Compound; Symmetry; System; Functional; Result
ordered Mg₀.₅Hg₀.₅Se; I-42d; -; r2SCAN+rVV10; "lowest optical vibration at Γ 26 cm⁻¹; highest vibration at Γ, with the longitudinal shift 314 cm⁻¹"
HfMnLiSe₄; Imma; -; DFT-r2SCAN; magnetic moment 0.00 μB per atom
ZnGeAsP; I212121; -; DFT-r2SCAN; "lattice thermal conductivity along a at 300 K by the Boltzmann equation in r2SCAN 22.22 W/(m K); lattice thermal conductivity along b at 300 K by the Boltzmann equation in r2SCAN 23.24 W/(m K); lattice thermal conductivity along c at 300 K by the Boltzmann equation in r2SCAN 22.04 W/(m K); free path beyond which half of the heat is carried at 300 K by the Boltzmann equation in r2SCAN 288.7 nm; mean lattice thermal conductivity with one isotope of each element at 300 K by the Boltzmann equation in r2SCAN 23.43 W/(m K); share of the heat-carrying phonons' scattering that is by four-phonon collisions at 300 K by the Boltzmann equation in r2SCAN 8.0 %"
Al₂Cu₅Pd; P4/mmm; -; DFT-r2SCAN; bulk modulus 159 GPa
Ta₃Zr₅Ba₃LiO₂₁(110) surface; Cmc2₁; -; DFT-r2SCAN; surface energy 1.13 J/m²
GaBe₂CuTe₄; I-42m; -; derived from AMSET without the carriers' screening of phonons (r2SCAN's bands fitted to HSE06's, with spin-orbit coupling), and from the phonons' Boltzmann equation (r2SCAN+rVV10); peak figure of merit with holes at 300 K for the calculated lattice 0.0163
PrCrTeO6; P-31c; (10-10) surface; r2SCAN+U; surface energy 1.37 J/m²
ordered Mg₀.₂₅Hg₀.₇₅S; I-42m; -; r2SCAN+rVV10; calculated band gap 0.76 eV